Calculations on Ca on Al's site in α-Al2O3 in R-3c (charge +2, spin 3/2, about C3 symmetry, nucleus: Al with 6 O at 1.82 to 1.99 Å, 3.25 Å from the atom with the most spin, mean of 3 alike) with r2SCAN on HSE06 geometries (remark: the ground state is unsure; the isotropic part lacks core polarization) yield an isotropic ²⁷Al HFCC of -4.14 MHz and a ²⁷Al anisotropic hyperfine constant b (A∥ = a + 2b) of 0.23 MHz.
Calculations on the Si–Ti complex (Si_Al–Ti_Al) in AlN (charge +1, spin 1/2, about C1 symmetry, nucleus: Al with 4 N at 1.88 to 1.89 Å, 3.14 Å from the atom with the most spin) with PBEsol on HSE06 geometries (remark: the isotropic part lacks core polarization) yield an isotropic ²⁷Al HFCC of 10.8 MHz and a ²⁷Al anisotropic hyperfine constant b (A∥ = a + 2b) of 0.86 MHz.